Simulation summary

Cd3Zn3S2Te4 (space group #156); optB88-vdW (remark: doubtful: it includes the strain energy of another functional's geometry); heat of formation: -0.49 eV atom⁻¹
Sn5Ge4C3 (space group Cm); HSE; heat of formation: 0.56 eV atom⁻¹
MgNb2B6 (space group P6/mmm); LDA; heat of formation: -0.65 eV atom⁻¹
ordered Ga0.8Al0.2P0.4As0.6 (space group #160); GGA-PBEsol; heat of formation: -0.38 eV atom⁻¹
ordered SnHgS0.5TeSe0.5 (space group #6); rVV10; heat of formation: -0.20 eV atom⁻¹
pyrochlore LHO (space group #227); SCAN+rVV10; heat of formation: -4.01 eV atom⁻¹
ScPS4 (space group P-1); r2SCAN+D3(BJ); heat of formation: -1.18 eV atom⁻¹
KLiCdS2 (space group I-4m2); LDA; heat of formation: -1.21 eV atom⁻¹
Sb3Se2 (space group #166); PET-OMAD-S (machine-learned potential); heat of formation: -0.15 eV atom⁻¹
MgAs2 (space group #98); optB86b-vdW; heat of formation: -0.33 eV atom⁻¹
Cs2NaAlBrF5 (space group #107); GGA-PBEsol; heat of formation: -2.85 eV atom⁻¹
ordered Ga0.5Al0.5P0.25Sb0.75 (space group #160); GGA-PBEsol; heat of formation: -0.14 eV atom⁻¹
Sr2Al2O5 (space group #12); MS-PBEl (remark: doubtful: it includes the strain energy of another functional's geometry); heat of formation: -2.86 eV atom⁻¹
Zn3Al5 (space group Cmmm); r²SCAN; heat of formation: 0.04 eV atom⁻¹
Ca4N2BrI (space group R-3m); HSE; heat of formation: -1.36 eV atom⁻¹
Ru2Ir3Ag (space group #123); vdW-DF2 (remark: doubtful: it includes the strain energy of another functional's geometry); heat of formation: 0.22 eV atom⁻¹